RbSbTe₂ (space group R-3m), neutral F at an interstitial site, 28-atom cell, from the pure elements by SCAN+rVV10 (remark: doubtful: it includes the strain energy of another functional's geometry) -> formation energy -2.77 eV
Ga₃PAs₂ (space group Pm), neutral native P interstitial, 24-atom cell, from the pure elements by SCAN (remark: doubtful: it includes the strain energy of another functional's geometry) -> formation energy 3.57 eV
La₂Pd₃AuP₄ (space group P-4m2), neutral antisite P on the Au sublattice, 40-atom cell, from the pure elements by PBEsol -> formation energy 1.06 eV
Ba₃Ga₂ (space group P4/mbm), neutral Ba vacancy (4-fold site), 30-atom cell, Ba-rich by PET-OMat-S (machine-learned potential) -> formation energy 1.05 eV
Ti₃WGeSi₇ (space group P2), neutral Ti vacancy (next to 10 Si, 2 Ti and 2 W), 36-atom cell, from the pure elements by BEEF-vdW (remark: doubtful: it includes the strain energy of another functional's geometry) -> formation energy 3.64 eV
TaNi₆Ga (space group P-6m2), neutral O at an interstitial site, 24-atom cell, from the pure elements by HSE06 (remark: doubtful: it includes the strain energy of another functional's geometry) -> formation energy -0.32 eV
Ba₂ScTaO₆ (space group Amm2), neutral antisite Sc on the Ba sublattice, 30-atom cell, from the pure elements by PBEsol -> formation energy 0.70 eV
MgZr3Pd12 (space group P4/mmm), neutral Pd vacancy (site 1 of 5), 32-atom cell, from the pure elements by PBEsol -> formation energy 1.81 eV
CsIn₅S₈ (space group C2/m), neutral S vacancy (site 4 of 4), 28-atom cell, from the pure elements by LDA (remark: doubtful: it includes the strain energy of another functional's geometry) -> formation energy 2.42 eV
Ta₅WMo₆ (space group Immm), neutral Ta vacancy (site 1 of 3), 24-atom cell, from the pure elements by PET-OMat-S (machine-learned potential) -> formation energy 4.35 eV
NbWV₂S₈ (space group P3m1), neutral O at an interstitial site, 36-atom cell, from the pure elements by r2SCAN+rVV10 (remark: doubtful: it includes the strain energy of another functional's geometry) -> formation energy -0.08 eV
NbRuRhPt (space group Pmmm), neutral Rh vacancy, 32-atom cell, from the pure elements by r2SCAN -> formation energy 2.82 eV